Simulation summary

Calculations on the (10-10) surface plane of Y2Co3Ge [P6_3/mmc] (13.4 Å slab) with hybrid DFT (HSE06) (remark: doubtful: it includes the strain energy of another functional's geometry) yield an E_surf of -1.31 J m-2.

With rev-vdW-DF2, we obtain for the (010) surface plane of Sr3ZnIn [Cmcm] (10.8 Å slab) (remark: doubtful: it includes the strain energy of another functional's geometry) an E_surf of 0.40 J m-2.

With hybrid DFT (HSE06), we obtain for the (100) surface plane of perovskite rubidium copper trifluoride [I4/mcm] (5.9 Å slab) (remark: doubtful: it includes the strain energy of another functional's geometry) an E_surf of 0.22 J m-2.

Calculations on the (001) surface plane of Mn5Ga6 [Immm] (17.7 Å slab) with HSE12 (remark: doubtful: it includes the strain energy of another functional's geometry) yield an E_surf of 0.55 J m-2.

Calculations on the (100) surface plane of BaGa2Ge2 [Cmcm] (8.8 Å slab) with optB88-vdW (remark: doubtful: it includes the strain energy of another functional's geometry) yield an E_surf of 0.69 J m-2.

With HISS, we obtain for the (10-10) surface of InSbTe2 [R-3m] (6.4 Å film) (remark: doubtful: it includes the strain energy of another functional's geometry) an E_surf of 0.18 J m-2.

With PET-OMAD-S (machine-learned potential), we obtain for the (11-20) surface of Ti2ZrMoC4 [R3m] (7.8 Å film) an E_surf of 3.30 J m-2.

Calculations on the (100) surface of HfTi2N2 [Immm] (7.7 Å film) with MACE-MPA-0 (machine-learned potential) yield an E_surf of 2.52 J m-2.

With PET-MAD-S 1.6 (machine-learned potential), we obtain for the (001) surface of Hf4TiN4 [I4/m] (9.0 Å film) an E_surf of 1.72 J m-2.

With DFT (PBEsol), we obtain for the (11-20) surface of KLiS [P63/mmc] (10.4 Å film) an E_surf of 0.53 J m-2.

With DFT (r2SCAN), we obtain for the (100) surface plane of LaPtBN [P4/nmm] (5.7 Å slab) an E_surf of 1.66 J m-2.

With DFT (PBEsol), we obtain for the (100) surface plane of HfSnGe2O8 [Cmmm] (9.7 Å slab) an E_surf of 1.17 J m-2.

Calculations on the (110) surface of ScV4Ru5 [P4/mmm] (8.5 Å film) with HISS (remark: doubtful: it includes the strain energy of another functional's geometry) yield an E_surf of 2.34 J m-2.

Calculations on the (010) surface plane of Ga2Al3N5 [C2/m] (8.2 Å slab) with hybrid DFT (HSE06) yield an E_surf of 1.27 J m-2.

Calculations on the (100) surface plane of B19 MoRh (13.1 Å slab) with PET-OMat-S (machine-learned potential) yield an E_surf of 2.20 J m-2.

With revTPSS, we obtain for the (110) surface plane of pyrite-type magnesium ditelluride (5.0 Å slab) (remark: doubtful: it includes the strain energy of another functional's geometry) an E_surf of 0.41 J m-2.

Calculations on the (101) surface plane of K2MnCl4Br2 [I4/mmm] (11.3 Å slab) with vdW-DF-C09 (remark: doubtful: it includes the strain energy of another functional's geometry) yield an E_surf of 0.23 J m-2.

With DFT (LDA), we obtain for the (11-20) surface plane of InGa4AsSb4 [R3m] (8.6 Å slab) (remark: doubtful: it includes the strain energy of another functional's geometry) an E_surf of 0.59 J m-2.

Calculations on the (100) surface of RbLiZnO2 [C2/m] (14.3 Å film) with MACE-MPA-0 (machine-learned potential) yield an E_surf of 0.53 J m-2.

With hybrid DFT (HSE06), we obtain for the (11-20) surface of CaNbB4 [P6/mmm] (4.6 Å film) (remark: doubtful: it includes the strain energy of another functional's geometry) an E_surf of 2.65 J m-2.

Calculations on the (10-10) surface plane of Ti2AlN MAX phase (7.7 Å slab) with DFT (LDA) (remark: doubtful: it includes the strain energy of another functional's geometry) yield an E_surf of 2.94 J m-2.

With r2SCAN+rVV10+SOC, we obtain for the (100) surface of HfNiSi3 [Cmmm] (7.7 Å film) an E_surf of 1.69 J m-2.

With N12, we obtain for the (0001) surface plane of Mg2CoSn [P6_3/mmc] (8.6 Å slab) (remark: doubtful: it includes the strain energy of another functional's geometry) an E_surf of 1.08 J m-2.

With r2SCAN+D3(BJ)-ATM, we obtain for the (110) surface of Ba2AuCu [Amm2] (9.7 Å film) (remark: doubtful: it includes the strain energy of another functional's geometry) an E_surf of 0.57 J m-2.